MnFeAs$_{2}$ [C2/m, monoclinic]; DFT (r2SCAN); largest atomic moment: 3.63 μB; magnetisation: 1.04 T; size of the spin polarisation at Fermi level: 22 %; lead of parallel spins over the best other order: 9 meV per magnetic atom
CsCuCrF$_{6}$ [Imma, orthorhombic]; r²SCAN+U; largest atomic moment: 2.39 μB; magnetisation: 0.00 T; lead of parallel spins over the best other order: -12 meV per magnetic atom
ScMn$_{2}$Si$_{2}$ [I4/mmm, tetragonal]; DFT (r2SCAN); largest atomic moment: 2.35 μB; magnetisation: 0.00 T; size of the spin polarisation at Fermi level: 0.0 %; lead of parallel spins over the best other order: -29 meV per magnetic atom
Hg$_{2}$CoPt$_{3}$Se$_{6}$ [P$\bar{3}$m1, trigonal]; DFT (r2SCAN) (remark: the magnetic order is undecided); largest atomic moment: 0.21 μB; magnetisation: 0.01 T; size of the spin polarisation at Fermi level: 14 %; lead of parallel spins over the best other order: 1 meV per magnetic atom
Na$_{3}$Fe$_{5}$O$_{8}$ [P$\bar{4}$, tetragonal]; DFT (r2SCAN); largest atomic moment: 3.53 μB; magnetisation: 0.17 T; lead of parallel spins over the best other order: -287 meV per magnetic atom
Sr$_{2}$LaOsO$_{6}$ [P2$_{1}$, monoclinic]; DFT (r2SCAN); largest atomic moment: 1.36 μB; magnetisation: 0.00 T; lead of parallel spins over the best other order: -13 meV per magnetic atom
ZnMnWBr7 [C2221]; r²SCAN+U+rVV10; largest atomic moment: 4.53 μB; magnetisation: 0.00 T
Rb$_{7}$Mn$_{8}$F$_{23}$ [Amm2, orthorhombic]; r²SCAN+U; largest atomic moment: 4.23 μB; lead of parallel spins over the best other order: -26.2 meV per magnetic atom